First-principles data

one Rh atom replacing an Si atom in the topmost plane of the tetragonal MoSi2(110) surface terminated by both Mo and Si was studied in r2SCAN+rVV10 on rescaled rev-vdW-DF2 geometries (remark: the same calculation in rev-vdW-DF2 missed its lab check on pure metals), where its E_sub (Rh replacing Si, solid Rh and Si as references) equals -0.29 eV and its ΔE_seg (this site minus the equivalent site at 4.5 Å depth) equals -3.07 eV.
substitutional Pd on the Ta site 3.3 Å below the N-terminated ε-TaN(10-11) surface was studied in RPBE on rescaled rev-vdW-DF2 geometries (remark: the same calculation in rev-vdW-DF2 missed its lab check on pure metals), where its E_sub (Pd replacing Ta, solid Pd and Ta as references) equals 3.45 eV.
one substitutional rhodium atom on the titanium sublattice 4.6 Å beneath the Si/Ti-terminated (131) facet of TiSi2 in the C54 structure (lattice constants ordered a < b < c) was studied in RPBE on rescaled rev-vdW-DF2 geometries (remark: the same calculation in rev-vdW-DF2 missed its lab check on pure metals), where its E_sub (Rh replacing Ti, solid Rh and Ti as references) equals 0.28 eV.
a single F-for-Ru substitution in the uppermost atomic plane of Ru(10-11) (off-site relaxation of F) was studied in r2SCAN+rVV10 on rescaled rev-vdW-DF2 geometries (remark: the same calculation in rev-vdW-DF2 missed its lab check on pure metals), where its substitution energy of F for Ru (F referenced to gas-phase HF minus ½ H2, Ru to solid Ru) equals 0.05 eV and its ΔE_seg (this site minus the equivalent site at 4.4 Å depth) equals -4.36 eV.